According to r2SCAN+rVV10, for the best-conducting or the mean polarisation, rhombohedral La₄IrSe₃ [R3̄m, no. 166] (remark: above a zero of ε1 at 1.67 eV that is too damped to count) has a lowest plasmon energy for the most conductive or the average polarisation of 11.39 eV.
At the r2SCAN+rVV10, for the best-conducting or the mean polarisation level, VTe2 [C2/m] (remark: above a zero of ε1 at 0.77 eV that is too damped to count) shows a lowest plasmon energy for the most conductive or the average polarisation of 18.01 eV.
At the r2SCAN, for the best-conducting or the mean polarisation level, cubic DyTl₇ [Fm3̄m, no. 225] shows a lowest plasmon energy for the most conductive or the average polarisation of 10.48 eV.
According to r2SCAN+rVV10, for the best-conducting or the mean polarisation, orthorhombic ScTi₂N [Cmmm, no. 65] (remark: above a zero of ε1 at 0.87 eV that is too damped to count) has a lowest plasmon energy for the most conductive or the average polarisation of 13.47 eV.
According to r2SCAN, for the best-conducting or the mean polarisation, cubic Bi₁₂ScO₂₀ [I23, no. 197] has a lowest plasmon energy for the most conductive or the average polarisation of 0.50 eV.
At the r2SCAN, for the best-conducting or the mean polarisation level, orthorhombic Zr₄GaC₂ [Cmcm, no. 63] (remark: above a zero of ε1 at 1.34 eV that is too damped to count) shows a lowest plasmon energy for the most conductive or the average polarisation of 18.02 eV.
According to r2SCAN+rVV10, for the best-conducting or the mean polarisation, rhombohedral Y₅Bi₄Se [R3̄m, no. 166] (remark: above a zero of ε1 at 0.82 eV that is too damped to count) has a lowest plasmon energy for the most conductive or the average polarisation of 15.09 eV.
According to r2SCAN, for the best-conducting or the mean polarisation, tetragonal Sc₇Sn₃N₂ [I4/mmm, no. 139] (remark: above a zero of ε1 at 0.54 eV that is too damped to count) has a lowest plasmon energy for the most conductive or the average polarisation of 14.76 eV.
At the r2SCAN+rVV10, for the best-conducting or the mean polarisation level, YTaGe [P4/nmm] (remark: above a zero of ε1 at 0.98 eV that is too damped to count) shows a lowest plasmon energy for the most conductive or the average polarisation of 16.92 eV.
At the r2SCAN, for the best-conducting or the mean polarisation level, tetragonal Mn₂Fe₃Si [I4₁/amd, no. 141] (remark: above a zero of ε1 at 0.24 eV that is too damped to count) shows a lowest plasmon energy for the most conductive or the average polarisation of 18.75 eV.
At the r2SCAN, for the best-conducting or the mean polarisation level, monoclinic Ti₅VC₃ [C2/m, no. 12] (remark: above a zero of ε1 at 1.00 eV that is too damped to count) shows a lowest plasmon energy for the most conductive or the average polarisation of 9.52 eV.
According to r2SCAN, for the best-conducting or the mean polarisation, CaTi3Bi4 [Fmmm] (remark: above a zero of ε1 at 0.52 eV that is too damped to count) has a lowest plasmon energy for the most conductive or the average polarisation of 15.93 eV.